DFT results

Task: estimate the HSE06 result for Zr4CoCu in Cmmm.
Answer: calculated E$_{gap}$ 0.0 eV

Q: What does r²SCAN give for Ir$_5$Ni in P4/mmm (-2% equibiaxial strain in (110))?
A: The calculated E$_{gap}$ is 0.0 eV.

Q: What does r²SCAN+rVV10 give for PbHgSe2 in R3m (remark: without LO-TO splitting)?
A: The highest optical phonon frequency at Γ is 172 1/cm.

Task: estimate the HSE06 result for Cs$_3$ClI$_2$ in P$\bar{3}$m1.
Answer: cell parameter a 5.318 angstrom, cell parameter along the c axis 13.17 angstrom, ρ$_{calc}$ 3.542 g cm⁻³ and mean distance to the closest neighbouring atom 3.734 angstrom

Task: estimate the rev-vdW-DF2 result for HfZr$_2$Se$_3$S$_3$ in P1.
Answer: atomic volume 24 A^3/atom

Q: What does PET-OMAD-S (machine-learned potential) give for Sr3PCl3 in Pm-3m (remark: without LO-TO splitting)?
A: The highest optical phonon frequency at Γ is 222 1/cm.

Q: What does LDA give for AgAu$_2$In in P4/mmm?
A: The DOS near E$_F$ (about ±0.4 eV) is 0.287 states/eV per atom.

Task: estimate the PBEsol result for Ta$_2$MoLi in P4/mmm (lattice parameters set to Ta$_2$MoZn values).
Answer: calculated E$_{gap}$ 0.0 eV

Task: estimate the HSE06 result for PdAl2Se4 in I-42m.
Answer: DOS near E$_F$ (about ±0.2 eV) 0.357 states/eV per atom

Q: What does PBEsol+D3(BJ) give for SrAgAsO4 in Cmcm (remark: doubtful: it includes the strain energy of another functional's geometry)?
A: The E$_{form}$ is -1.6 eV per atom.

Q: What does HSE06 give for BeZn$_3$S$_2$Se$_2$ in Pm?
A: The E$_{form}$ is -0.9 eV per atom.

Q: What does DD-r²SCANH give for ordered Ga$_{0.5}$Al$_{0.5}$N in Cm (+1.5% uniaxial strain parallel to [100])?
A: The calculated E$_{gap}$ is 4.9 eV.

Q: What does PBEsol give for Ca$_4$TeSeF$_4$ in Cmmm?
A: The atomic volume is 18 A^3/atom.

Q: What does HSE06 give for orthorhombic ZnAg₂GeS₂Se₂ in Fmm2?
A: The E$_{form}$ is -0.4 eV per atom.

Q: What does PBEsol give for GaAlSSe$_2$ in Cc (-1.5% equibiaxial strain in (001))?
A: The frequency of the lowest Γ-point optical mode (negative values denote imaginary frequencies) is 61.67 1/cm.

Q: What does PET-OMAD-S+D3(BJ) (machine-learned potential) give for GaAl$_2$P$_3$ in P3m1 (under uniaxial strain of -2.4% in the [0001] direction, other dimensions fixed)?
A: The strain energy is 5.889 meV per atom and the applied uniaxial stress (σ > 0 for tension) is -4.010 GPa.

Q: What does r²SCAN give for ordered Ga$_{0.5}$In$_{0.5}$P in C2/m?
A: The ρ$_{calc}$ is 4.446 g cm⁻³, the mean distance to the closest neighbouring atom is 2.333 angstrom, the cell parameter a is 13.54 angstrom, the b lattice parameter is 3.979 angstrom, the cell parameter along the c axis is 6.933 angstrom and the angle β between the conventional lattice vectors a and c is 99.61 degrees.

Task: estimate the N12 result for Zr2GeSnO8 in I-4.
Answer: atomic volume 11 A^3/atom

Task: estimate the r²SCAN+rVV10 result for ordered Ta$_{0.25}$Nb$_{0.75}$N in Cm (remark: doubtful).
Answer: harmonic mean of the directional hole effective masses 0.188 m0

Task: estimate the LAK result for ordered Ga$_{0.25}$Al$_{0.75}$P$_{0.25}$As$_{0.75}$ in Cm (remark: doubtful: it includes the strain energy of another functional's geometry).
Answer: E$_{form}$ -0.6 eV per atom

Q: What does HSE06 give for AgSbSe3 in Cmcm?
A: The calculated E$_{gap}$ is 0.0 eV.

Q: What does HSE06 give for Mg2Sc2Cu4B in I4/mmm?
A: The atomic volume is 16 A^3/atom.

Q: What does HSE06 give for Mg$_5$ZnTe$_6$ in P$\bar{3}$1m (+1% uniaxial strain parallel to [0001])?
A: The frequency of the lowest Γ-point optical mode (negative values denote imaginary frequencies) is 45.62 1/cm.

Q: What does BEEF-vdW give for WPt$_3$ in P4/mmm?
A: The E$_{form}$ is -0.2 eV per atom.